{"formula": "NbVAl6", "sg": "P4/mmm", "case": "W substituting for V, 1 in 4", "xc": "r2SCAN", "electronic DOS in a window of about ±0.4 eV centered on the Fermi energy [states/eV per atom]": 0.179}
{"formula": "trigonal Ti4Si2CN", "sg": "No. 164", "xc": "vdW-DF-cx", "electronic DOS in a window of about ±0.4 eV centered on the Fermi energy [states/eV per atom]": 0.415}
{"formula": "orthorhombic Sr5Ge2Sb", "sg": "No. 69", "case": "neutral Sb-on-Ge antisite defect, 32-atom supercell", "xc": "r2SCAN", "average outward breathing displacement of the defect's nearest neighbours [Å]": 0.088, "largest displacement magnitude among host-lattice atoms [Å]": 0.132}
{"formula": "CsYCdBr6", "sg": "P312", "case": "(11-20) surface, 10.7 Å film", "xc": "optB88-vdW", "CBM depth below vacuum [eV]": 3.9}